[r²SCAN] Y6MnSi2S14 in No. 143: magnetic moment = 0.00 Bohr magnetons per atom
[r²SCAN] Zr2Ti in No. 62: magnetic moment = 0.00 Bohr magnetons per atom
[r²SCAN] Ni9SnSi2 in No. 123: magnetic moment = 0.04 Bohr magnetons per atom
[r²SCAN] LaNbGe in No. 129: magnetic moment = 0.22 Bohr magnetons per atom
[r²SCAN] Sc3S in Cmcm: magnetic moment = 0.00 Bohr magnetons per atom
[r2SCAN+rVV10] Hg2TcO2F4 in No. 12: magnetic moment = 0.00 Bohr magnetons per atom
[r²SCAN] V10Ge6B in No. 162: magnetic moment = 0.02 Bohr magnetons per atom
[r²SCAN] Sc3MnPd2 in No. 47: magnetic moment = 0.52 Bohr magnetons per atom
[r2SCAN+rVV10] C11H11CuNO7 in No. 2: magnetic moment = 0.00 Bohr magnetons per atom
[r²SCAN] CaFe4Si6 in No. 121: magnetic moment = 0.00 Bohr magnetons per atom
[r2SCAN+rVV10] NiPt5Te12 in C2/m: magnetic moment = 0.00 Bohr magnetons per atom
[r2SCAN+U+rVV10] Fr2MnBr4 in No. 11: magnetic moment = 0.00 Bohr magnetons per atom
[r2SCAN+U] Rb7Fe2O8 in No. 14: magnetic moment = 0.41 Bohr magnetons per atom
[r²SCAN] Sr2PdNpO6 in No. 12: magnetic moment = 0.00 Bohr magnetons per atom
[r²SCAN] V3Fe2Pt3 in No. 71: magnetic moment = 0.47 Bohr magnetons per atom
[r²SCAN] Na3AcPu2S6 in C2/m: magnetic moment = 0.00 Bohr magnetons per atom
[r²SCAN] ZrCoAl in No. 62: magnetic moment = 0.00 Bohr magnetons per atom
[r²SCAN] Fr2AmO3 in No. 36: magnetic moment = 0.83 Bohr magnetons per atom
[r2SCAN+U] Ni5V(PO4)6 in No. 146: magnetic moment = 0.00 Bohr magnetons per atom
[r2SCAN+U] Ac2NiSnO6 in No. 14: magnetic moment = 0.00 Bohr magnetons per atom
[r2SCAN+rVV10] LiUPuS4 in Imma: magnetic moment = 0.29 Bohr magnetons per atom
[r2SCAN+U+rVV10] PuTiI4 in No. 12: magnetic moment = 1.33 Bohr magnetons per atom
[r2SCAN+U] Na3Ni2OsO6 in C2/m: magnetic moment = 0.00 Bohr magnetons per atom
[r²SCAN] Zr5Cu3 in No. 123: magnetic moment = 0.10 Bohr magnetons per atom